Task: estimate the vdW-DF3-opt2 result for monoclinic Pb₆STe₅ in C2/m ((010) biaxial strain, ε = +2%).
Answer: electron effective mass m* 0.13 mₑ

Q: What does HSE06 give for orthorhombic dialuminium titanium pentaoxide (Al₂TiO₅) in Pnnm?
A: The volume per atom is 12 Å3/atom.